{"formula": "HfMnAu4", "sg": "P4/mmm", "xc": "SevenNet-0 (machine-learned potential)", "C44 [GPa]": 28.36, "Poisson's ratio from the Hill-averaged bulk and shear moduli": 0.427}
{"formula": "IrPdPtAgO6", "sg": "R3, no. 146", "xc": "SevenNet-0 (machine-learned potential)", "C44 [GPa]": 36.07, "maximum phonon frequency at Γ (simulation cell) [cm^-1]": 529.3, "energy relative to the composition-weighted average of IrPt2AgO6 and IrPd2AgO6 in their R3 forms [meV/atom]": 1.912, "Poisson's ratio from the Hill-averaged bulk and shear moduli": 0.412, "longitudinal wave speed cL in a polycrystal [km s⁻¹]": 4.221, "S-wave velocity of the polycrystalline material [km s⁻¹]": 1.633}
{"formula": "CrRh2", "sg": "P6_3/mmc, no. 194", "xc": "PET-OMat-S (machine-learned potential)", "C44 [GPa]": 106.7, "Poisson's ratio from the Hill-averaged bulk and shear moduli": 0.263, "longitudinal wave speed cL in a polycrystal [km s⁻¹]": 6.244, "S-wave velocity of the polycrystalline material [km s⁻¹]": 3.539, "θD from elastic constants [K]": 494.1}
{"formula": "scheelite-type YVO4", "sg": "I41/a", "xc": "r²SCAN", "C44 [GPa]": 61.10, "Poisson's ratio from the Hill-averaged bulk and shear moduli": 0.319, "longitudinal wave speed cL in a polycrystal [km s⁻¹]": 7.106, "S-wave velocity of the polycrystalline material [km s⁻¹]": 3.664, "θD from elastic constants [K]": 536.1, "experimental value": "YVO4 (I41/amd): Poisson's ratio 0.33 (single crystal, Nd-doped)"}
{"formula": "Ca3WN3", "sg": "P6_3/m, no. 176", "xc": "PET-MAD-S 1.6 (machine-learned potential)", "C44 [GPa]": 45.63, "Poisson's ratio from the Hill-averaged bulk and shear moduli": 0.323, "longitudinal wave speed cL in a polycrystal [km s⁻¹]": 4.441, "S-wave velocity of the polycrystalline material [km s⁻¹]": 2.270, "θD from elastic constants [K]": 293.3}
{"formula": "PtAuSn4", "sg": "P4/mmm, no. 123", "xc": "PET-MAD-S 1.6 (machine-learned potential)", "C44 [GPa]": 7.71, "Poisson's ratio from the Hill-averaged bulk and shear moduli": 0.414, "longitudinal wave speed cL in a polycrystal [km s⁻¹]": 3.116, "S-wave velocity of the polycrystalline material [km s⁻¹]": 1.196, "θD from elastic constants [K]": 139.8}
{"formula": "TiRh2Co", "sg": "C2/m, no. 12", "xc": "r²SCAN", "remark": "doubtful", "C44 [GPa]": 126.0, "Poisson's ratio from the Hill-averaged bulk and shear moduli": 0.308, "longitudinal wave speed cL in a polycrystal [km s⁻¹]": 6.005, "S-wave velocity of the polycrystalline material [km s⁻¹]": 3.163, "θD from elastic constants [K]": 441.9}
{"formula": "Co2CuAl2", "sg": "I4/mmm", "xc": "MACE-MPA-0 (machine-learned potential)", "remark": "doubtful: it relaxed to a cell whose proportions differ from the given one's by over 8%", "C44 [GPa]": 105.6, "Poisson's ratio from the Hill-averaged bulk and shear moduli": 0.323, "longitudinal wave speed cL in a polycrystal [km s⁻¹]": 6.036, "S-wave velocity of the polycrystalline material [km s⁻¹]": 3.085, "θD from elastic constants [K]": 448.6}
{"formula": "ZrNb4VIr2", "sg": "P-4m2, no. 115", "xc": "PET-MAD-S 1.6 (machine-learned potential)", "C44 [GPa]": 54.30, "maximum phonon frequency at Γ (simulation cell) [cm^-1]": 292.3, "energy relative to the composition-weighted average of ZrNb5Ir2 and ZrV5Ir2 in their P-4m2 forms [meV/atom]": 16.03, "Poisson's ratio from the Hill-averaged bulk and shear moduli": 0.327, "longitudinal wave speed cL in a polycrystal [km s⁻¹]": 4.925, "S-wave velocity of the polycrystalline material [km s⁻¹]": 2.499}
{"formula": "Y3Pd2Al7", "sg": "R-3m, no. 166", "xc": "PET-MAD-S 1.6 (machine-learned potential)", "C44 [GPa]": 63.81, "Poisson's ratio from the Hill-averaged bulk and shear moduli": 0.212}
{"formula": "Ru2CoCuAl2", "sg": "P4/mmm, no. 123", "xc": "SevenNet-0 (machine-learned potential)", "C44 [GPa]": 95.83, "Poisson's ratio from the Hill-averaged bulk and shear moduli": 0.383, "longitudinal wave speed cL in a polycrystal [km s⁻¹]": 5.937, "S-wave velocity of the polycrystalline material [km s⁻¹]": 2.585, "θD from elastic constants [K]": 369.7}
{"formula": "Pd4Bi3", "sg": "I4/mmm, no. 139", "xc": "MACE-MPA-0 (machine-learned potential)", "C44 [GPa]": 16.92, "Poisson's ratio from the Hill-averaged bulk and shear moduli": 0.402, "longitudinal wave speed cL in a polycrystal [km s⁻¹]": 3.127, "S-wave velocity of the polycrystalline material [km s⁻¹]": 1.264, "θD from elastic constants [K]": 155.4}